When C15 SrPt₂ is calculated with r2SCAN meta-GGA, the formation energy is -0.95 eV/atom. We ran r2SCAN meta-GGA on Cd3TeO6 (R-3) and found that its formation energy is -1.31 eV/atom. We ran r2SCAN meta-GGA on dimolybdenum carbide (Mo₂C) (Pbcn) and found that its formation energy is -0.14 eV/atom. Experimentally, it has a formation enthalpy of -52.3 kJ/mol (orthorhombic, 298 K). When Li₂PbZn₃Cl₁₂ (P-31m) is calculated with rev-vdW-DF2, the formation energy is -1.29 eV/atom. When Gd₂Cu₃ (I4/mmm) is calculated with r2SCAN meta-GGA, the formation energy is -0.10 eV/atom. When BaRh₂P₂ (I4/mmm) is calculated with DFT (PBE), the formation energy is -0.99 eV/atom. When NaGaF4 (C2) is calculated with r2SCAN meta-GGA, the formation energy is -2.95 eV/atom. We ran r²SCAN+D4 on NbIO₆ (R-3) and found that its formation energy is -1.38 eV/atom. When Ti₄Al₂CN (P-3m1) is calculated with r2SCAN meta-GGA, the formation energy is -1.03 eV/atom. We ran r2SCAN meta-GGA on Ni3Bi2Sb2 (P-3m1) and found that its formation energy is -0.14 eV/atom. We ran r²SCAN+rVV10 on CsTaN₂ (I-42d) and found that its formation energy is -1.17 eV/atom. We ran r2SCAN meta-GGA on Ho₂Ni₂Pb (Cmmm) and found that its formation energy is -0.55 eV/atom.